compound & space group & case & theory & result & expt. \\
\hline
trigonal Se & P3$_1$21, #152 & - & MVS & computed band gap 1.6 eV & band gap 1.8 eV (grey (trigonal)) \\
Sr$_2$Au & Pnnm, #58 & +2.4% equibiaxial strain in (010) & DFT (r2SCAN) & a-axis lattice constant 7.425 Å; cell length b 7.407 Å; unit-cell edge length c 4.640 Å; ρ 4.844 g/cm^3; mean distance to the closest neighbouring atom 3.139 Å; minimum distance from Sr to its nearest neighbors 3.139 Å & - \\
BaV$_2$O$_6$ & Pbam, #55 & - & DFT (r2SCAN) & lowest q = 0 optical phonon frequency ν$_{opt}$ (minus sign if imaginary) 54.91 cm^-1 & - \\
L12 TiPd$_3$ & - & +1.5% [111] uniaxial strain & CHGNet 0.3.0 (machine-learned potential) & strain energy 1.226 meV per atom; uniaxial stress (+ tensile, − compressive) 1.750 GPa & - \\
AgIr7 & P4/mmm & -1% biaxial strain in the (110) plane & WC & average DOS within approximately ±0.2 eV of the Fermi level 0.865 states/eV per atom & - \\
HfGeO$_4$ & I4$_1$/amd, #141 & - & r²SCAN+D3(BJ)-ATM & ⟨ε$_∞$⟩ 3.992; direction-averaged n(0) 1.998; optical birefringence (extraordinary minus ordinary) 0.103 & - \\
K4SiCN4 & C2/m & - & r²SCAN+D4 & ⟨ε$_∞$⟩ 2.871; direction-averaged n(0) 1.694 & - \\
Cu$_3$VS$_2$Te$_2$ & Cmm2, #35 & - & DFT (PBEsol) & θ$_D$^el 251.9 K; hole effective mass (harmonic mean over directions) 0.393 mₑ & - \\